Computed values

| crystal | case | method | remark | result |
|---|---|---|---|---|
| melt-quenched amorphous ZrAlHfYON (19.1 at.% Zr, 12.6 at.% Al, 4.5 at.% Hf, 4.5 at.% Y, 32.7 at.% O and 26.7 at.% N) | - | r2SCAN+rVV10 | a learned potential made the glass; this method failed its lab check; its conductivities tend to be low | harmonic Allen-Feldman heat conductivity at 300 K 0.923 W m-1 K-1; thermal diffusivity (300 K) 0.386 mm²/s |
| melt-quenched amorphous HfO₂ | C substituting for Hf (C_Hf) | HSE06 | this method failed its lab check; a learned potential made the glass | σ of ε(0/-1) − E_VBM over sites 0.34 eV; σ of ε(-1/-2) − E_VBM over sites 0.48 eV; σ of ε(0/-2) − E_VBM over sites 0.20 eV |
| amorphous As2Se3 | - | HSE06 | a learned potential made the glass | calculated tail-to-tail band gap 1.90 eV |
| melt-quenched amorphous GeO₂ | C substituting for Ge (C_Ge), arithmetic mean over sites | HSE06 | this method failed its lab check; a learned potential made the glass; often metastable | transition level ε(0/-1) measured from the VBM 5.54 eV; transition level ε(0/-1) measured down from the CBM -0.30 eV |
| melt-quenched amorphous silicon barium oxide (Ba/(Si+Ba) = 0.29) | - | r2SCAN+rVV10 | a learned potential made the glass | mass per unit volume 3.463 g/cm^3; Young's modulus 54.305 GPa; average cation coordination 4.968; average nearest-neighbor bond length 2.138 Å; energy of formation ΔEf -3.102 eV atom⁻¹ |
| melt-quenched amorphous Al₂O₃ | In substituting for Al (In_Al), arithmetic mean over sites | HSE06 | this method missed its lab check; a learned potential made the glass; often inside a band | vertical defect level above Ev, charge state -1 to -2 5.93 eV; E_CBM − ε_vert(-1→-2) -0.44 eV |
| melt-quenched amorphous ZrMgSrON (30.1 at.% Zr, 4.5 at.% Mg, 3 at.% Sr, 51.8 at.% O and 10.6 at.% N) | - | r2SCAN+rVV10 | a learned potential made the glass; this method failed its lab check; its conductivities tend to be low | harmonic (Allen-Feldman) thermal conductivity at 600 K 1.09 W m-1 K-1 |
| melt-quenched amorphous Y₂O₃ | interstitial Ni (Niᵢ), arithmetic mean over sites | HSE06 | this method failed its lab check; a learned potential made the glass | transition level ε(+3/+2) measured from the VBM 0.75 eV; transition level ε(+3/+2) measured down from the CBM 4.43 eV; transition level ε(+2/+1) measured from the VBM 2.60 eV; transition level ε(+2/+1) measured down from the CBM 2.58 eV; transition level ε(+1/0) measured from the VBM 3.71 eV; transition level ε(+1/0) measured down from the CBM 1.47 eV |
| melt-quenched amorphous hafnium aluminum lanthanum oxide (Hf₀.₇₉Al₀.₁₅La₀.₀₆O₁.₈₉₅) | - | r2SCAN+rVV10 | a learned potential made the glass | isochoric specific heat capacity from harmonic phonons at 500 K 0.349 kJ/(kg K); isochoric specific heat capacity from harmonic phonons at 600 K 0.361 kJ/(kg K) |
| melt-quenched amorphous Sb-Se-Ge (36 at.% Se and 22 at.% Ge, balance Sb) | - | r2SCAN with HSE06's shift | a learned potential made the glass; this method failed a lab check: Tauc gap, between like materials | calculated Tauc band gap 0.434 eV |
| amorphous Ta52Si28Hf20 oxide | - | r2SCAN+rVV10 | a learned potential made the glass | site-averaged Hf Born charge 5.06 e; site-averaged O Born charge -2.22 e; site-averaged Si Born charge 3.83 e; site-averaged Ta Born charge 5.69 e |
| a-Fe-P-W-Nb (23 at.% P, 11 at.% W and 7 at.% Nb, balance Fe) | - | r²SCAN | a learned potential made the glass | volumetric mass density 8.72 g/cm^3 |
| amorphous Si56Ca44 oxynitride with 31% N | - | r2SCAN+rVV10 | a learned potential made the glass; this method failed its lab check; its conductivities tend to be low | harmonic (Allen-Feldman) thermal conductivity at 100 K 0.468 W m-1 K-1; harmonic (Allen-Feldman) thermal conductivity at 150 K 0.648 W m-1 K-1; harmonic (Allen-Feldman) thermal conductivity at 200 K 0.767 W m-1 K-1; harmonic (Allen-Feldman) thermal conductivity at 250 K 0.849 W m-1 K-1; harmonic (Allen-Feldman) thermal conductivity at 400 K 0.986 W m-1 K-1; harmonic (Allen-Feldman) thermal conductivity at 500 K 1.03 W m-1 K-1 |
| a-Fe-Co-B (18 at.% Co and 13 at.% B, balance Fe) | - | r²SCAN | a learned potential made the glass | mass per unit volume 7.660 g/cm^3; mean number of nearest neighbours 12.43; average nearest-neighbor bond length 2.502 Å; energy of formation ΔEf 0.044 eV atom⁻¹ |
| melt-quenched amorphous S-Sb-Si (18 at.% Sb and 11 at.% Si, balance S) | - | a learned potential | - | density (d) 2.842 g/cm^3; number density of atoms 35.827 atoms/nm³ |
| amorphous Si54Ge27Al19 oxide | - | r2SCAN+rVV10 | a learned potential made the glass; the cells have voids; this method failed its lab check; its conductivities tend to be low | harmonic (Allen-Feldman) thermal conductivity at 600 K 0.902 W m-1 K-1 |